Simulation summary

[PET-OMat-S (machine-learned potential)] BiNiZr in F4̄3m, No. 216, (110) facet, 8.8 Å film: surface formation energy = 0.8 J/m2
[r²SCAN] In₅Ag₂Sr, (010)-oriented slab, about 12 Å thick (on the ordered crystal's own axes), with Pb for the outermost In: average DOS within approximately ±0.2 eV of the Fermi level = 0.412 states/eV per atom
[HISS+SOC] NiPdPtMo in P4mm, No. 99, (110) facet, 3.8 Å film: computed electronic band gap = 0.0 eV
[HSE06] brownmillerite-type Al₂Ca₂O₅, gold replacing aluminum (Au_Al) (6-fold site), 1 in 8: a-axis length = 14.54 Å, b = 5.478 Å, unit-cell parameter c = 5.278 Å, average bond length at the dopant site (6 nearest neighbors) = 2.220 Å, change in average atomic volume = 3.526 %
[r²SCAN] MnAt₂ in C2/m, No. 12, neutral copper interstitial (Cuᵢ), 36-atom cell: computed max. energy gap near EF = 1.540 eV, computed energy of the lowest unoccupied state relative to the highest occupied state = 0.000 eV
[r²SCAN] AuAg₄MgCa in I4̄m2, No. 119: ρ = 8.373 g cm⁻³, mean NN distance = 2.801 Å, a-axis length = 7.148 Å, unit-cell parameter c = 5.378 Å, average bond length from Ag to its 10 closest atoms = 2.948 Å, average bond length from Au to its 10 closest atoms = 2.871 Å
[r²SCAN] Cu₂RhSc in P4/mmm, No. 123, neutral rhodium-site vacancy (V_Rh), 32-atom cell: average outward movement of the atoms coordinating the defect site = 0.016 Å, displacement d_max of the most displaced host atom = 0.064 Å
[r²SCAN] IrFeTi₂ in P4/mmm, No. 123: heat of formation = -0.6 eV atom⁻¹
[TM] Al2Se2Te in I41md, Bi substituting for Se, 1 in 16: net spin magnetisation per cell = 1 μ_B, maximum site-projected spin moment = 0.210 μ_B
[TM] WTaN in P3m1, No. 156: average DOS within approximately ±0.2 eV of the Fermi level = 0.602 states/eV per atom, average vF = 6.009 10⁵ m/s
[r²SCAN] Ti₃Ba₄O₁₀ in Fmm2, No. 42: a-axis length = 5.700 Å, b = 29.17 Å, unit-cell parameter c = 5.721 Å
[PBEsol] SnCdPb₂Te₄ in P4mm, No. 99, bismuth replacing tellurium (Bi_Te) (next to 1 Cd, 1 Pb and 4 Sn), 1 in 16: substitution energy = 1.0 eV
[WC] SiC₃O₈ in C2, No. 5: volume = 10 Å3/atom
[rVV10] Zr₃HfSe₆Te₂ in P3m1, No. 156, antimony replacing selenium (Sb_Se) (site 2 of 6), 1 in 24: average DOS within approximately ±0.4 eV of the Fermi level = 0.250 states/eV per atom
[r²SCAN] BaIr2Sn2 in I4/mmm, (101) surface, 4.2 Å film: average DOS within approximately ±0.2 eV of the Fermi level = 0.411 states/eV per atom
[PBEsol] AlPS₃Se in P1, No. 1, mercury replacing aluminum (Hg_Al), 1 in 6: substitution energy = 2.9 eV